Computed values

Crystal  System  Functional  Remark  Result
free-standing monolayer h-BN with a Stone-Wales defect  in a periodic sheet of 72 atoms  r2SCAN+rVV10  -  theoretical gap between the filled and empty levels at Γ 3.95 eV
one Si atom on suspended monolayer hexagonal BN with a single B vacancy, its 3 rim atoms substituted with O  at the transition state for passing through  HSE06-D3(BJ) on r2SCAN+rVV10 geometries  bonds of the sheet break open  theoretical band gap at Γ for a periodic sheet of 71 atoms 2.48 eV
single S atom on free-standing 1L h-BN with a 5-7-7-5 Stone–Wales defect  the relaxed defect's two sides differ, and one is called the upper, where it lands from below  HSE06-D3(BJ) on r2SCAN+rVV10 geometries  bonds of the sheet break open; the atom heals the defect  theoretical band gap at Γ for a periodic sheet of 72 atoms 4.27 eV
isolated H2S molecule on an unsupported 1H-MoS2 monolayer containing a vacancy of one Mo together with all six of its S neighbours  dissociated and chemisorbed  r2SCAN+rVV10  one such state, which may not be the lowest  theoretical band gap at Γ for a periodic sheet of 74 atoms 0.44 eV